Calculated properties

Compound & Space group & System & Functional & Remark & Result \\
\hline
monoclinic hafnium oxide & - & complex formed by a S substitutional on O and a Ca substitutional on Hf (S_O–Ca_Hf), charge 0, on the O site with 3 Hf at 2.04 to 2.14 Å, atom: S with 1 O at 1.70 Å, 3 Hf at 2.51 to 2.69 Å and 1 Ca at 2.67 Å, part of the defect & PBEsol ΔSCF on r²SCAN geometries & such values missed their lab check, which had only other elements & S 2p binding energy minus that of sulfur substituting for oxygen in charge state 0 2.40 eV \\
4H-silicon carbide & P63mc & complex formed by a Si antisite on the C site and a S substitutional on C (Si_C–S_C), 4H polytype, charge 0, on the C site with 4 Si at 1.88 to 1.90 Å and the C site with 4 Si at 1.89 Å, atom: S with 4 Si at 2.14 to 2.46 Å, part of the defect & HSE06 ΔSCF on r²SCAN geometries & such values missed their lab check, which had only other elements & S 2p binding energy minus that of sulfur substituting for carbon in charge state +2 -1.43 eV \\
molybdenite (molybdenum disulfide) & P63/mmc & complex formed by an interstitial H atom and a Se substitutional on S (H_i–Se_S), 2H polytype, at the measured lattice, charge +1, atom: S with 1 H at 1.37 Å and 3 Mo at 2.37 Å, 1.4 Å from the defect & PBEsol ΔSCF on r²SCAN geometries & such values missed their lab check, which had only other elements & S 2p binding energy shift with respect to the pristine bulk 1.98 eV \\
carbon & Fd-3m & complex formed by substitutional S and substitutional S (S_C–S_C), charge -2, atom: S with 7 C at 1.67 to 2.11 Å and 1 S at 2.34 Å, part of the defect & PBEsol ΔSCF on r²SCAN geometries & such values missed their lab check, which had only other elements; one k-point can split like atoms by about 0.3 eV & S 2p binding energy minus that of sulfur substituting for carbon in charge state +2 -7.66 eV \\